First-principles data

* NaCoIO₆ (#149): r²SCAN cobalt site moment 0.74 μ_B
* Cs₂Ce₂YS₆ (#12): r2SCAN+rVV10 cerium site moment 0.56 μ_B
* Ca₄PuH₁₀ (#166): r²SCAN plutonium site moment 4.47 μ_B
* RaCrF₆ (#12): r2SCAN+U chromium site moment 1.62 μ_B
* Tl₄YNp₃Se₈ (#166): r2SCAN+rVV10 neptunium site moment 3.72 μ_B
* Fe₂Rh₄GaAl (#123): r²SCAN rhodium site moment 0.57 μ_B
* TiCuZn (#189): r²SCAN titanium site moment 0.50 μ_B
* RbCrMo₂O₈ (#147): r2SCAN+U chromium site moment 2.38 μ_B